First-principles data

rhombohedral KNa2BiBr6 [R3, no. 146] / HISS / computed Eg^dir 4.930 eV / shear modulus (VRH average) 5.75 GPa / modulus of elasticity (Hill average) 15.31 GPa / elastic modulus C11 22.81 GPa / elastic modulus C12 12.71 GPa / elastic modulus C13 11.19 GPa
tetragonal Nb6WPt [I4/mmm, no. 139] / r2SCAN-L / mean atomic volume 17.5 A^3/atom
rhombohedral Ti2Ge3C5 [R3m, no. 160] / DD-RSH-CAM / computed Eg^dir 2.332 eV
Be4Te3Se [Amm2], +1% biaxial strain in the (010) plane / DFT-HSE06 / computed Eg^dir 2.603 eV / elastic strain energy 1.486 meV atom⁻¹ / ⟨σ∥⟩ (tension positive) 1.071 GPa
monoclinic Sr2YLuAg2Se6 [Cm, no. 8] / DFT-PBEsol / computed Eg^dir 0.692 eV
monoclinic Y6Si3Te2S [C2/m, no. 12] / TM / E_form -1.24 eV atom⁻¹
Au4Ag [C2/m] / DFT-r2SCAN / mean density of states in a window of roughly ±0.4 eV centred on EF 0.248 states/eV per atom
monoclinic Nb9FeRu2 [C2/m, no. 12] / PET-OMat-S (machine-learned potential) / mean atomic volume 16.8 A^3/atom
monoclinic TaNbO2Br4I2 [Cm, no. 8], +0.8% uniaxial strain parallel to [001] / r2SCAN+rVV10 / mean atomic volume 27.8 A^3/atom
BeZn2CdTe4 [P-42m] / DFT-PBEsol / E_form -0.36 eV atom⁻¹
AlB2-type chromium diboride / DFT-r2SCAN / cell length a 2.981 Å / lattice parameter c 3.056 Å / ρ 5.198 g/cm³ / mean nearest-neighbour (NN) spacing 1.915 Å / shortest bond length from Cr to its first coordination sphere 2.302 Å / first-shell Cr bond distance (max.) 2.302 Å [measured: a = 2.969, c = 3.066 Å (θ, AlB2 type), density = 5.16 g/cm³ (AlB2 type, X-ray)]
tetragonal Hf3MoRu2 [P4/mmm, no. 123] / DFT (LDA) / mean atomic volume 16.5 A^3/atom
trigonal AlPbTe3 [P-31m, no. 162] / SCAN (remark: doubtful: it includes the strain energy of another functional's geometry) / E_form -0.15 eV atom⁻¹
tetragonal Ca2SSe [P4/mmm, no. 123], biaxially strained by -1.5% in the (001) plane / PBEsol on HSE06 bands + spin-orbit coupling / isotropic average of the electron mobility at room temperature 73.65 cm²/Vs / mean electron mobility in the plane of strain at room temperature 74.95 cm²/Vs / electron drift mobility at room temperature, perpendicular to the strain plane 71.06 cm²/Vs / isotropically averaged hole mobility (T = 300 K) 42.17 cm²/Vs / mean mobility of holes parallel to the strained plane at room temperature 48.55 cm²/Vs / hole mobility μh normal to the plane of strain at room temperature 29.41 cm²/Vs
rhombohedral HfSi3CGe3 [R3m, no. 160] / DFT-PBEsol / E_form 0.04 eV atom⁻¹
trigonal Ti2SnSe6 [P-3m1, no. 164] / HSE06+D3(BJ) / mean atomic volume 21.9 A^3/atom